We ran r²SCAN on r²SCAN+rVV10 geometries on a surface Co atom (bonded to 9 Co, and to Ru of the adsorbate; level with the adsorbate-free surface's top heavy atom; one of 3 alike) beside intact adsorbed RuCp2 on uncovered (0001) face of cobalt (coverage 1.19 per nm²) (remark: partly dissociated, with a bond stretched by over 18%; at best metastable, as a reacted form is lower) and found that its ground-state Bader charge of Co is 0.00 e, its Bader charge on Co in the core-hole state, including the charge of the hole is -0.11 e, its ground-state local spin moment of Co is 1.81 μ_B, its on-site spin magnetic moment μs of Co (XPS final state, with core hole) is 0.45 μ_B and its initial-state Co 2p3/2 CLS range over like atoms (max − min) is 0.19 eV. When vacancy-assisted cobalt migration in hexagonal hafnium diboride (HfB2) in P6/mmm, #191 (on Hf's site, paired with a vacancy of Hf) is calculated with r2SCAN, the net Bader charge of the Co atom in the transition state is 0.32 e, the magnetic moment of Co at the transition state is 1.77 μ_B, the relaxation volume ΔV_rel at the transition state is -0.2 Å^3, the shortest Co–B separation in the transition-state geometry is 2.22 angstrom and the shortest Co–Hf separation in the transition-state geometry is 2.56 angstrom.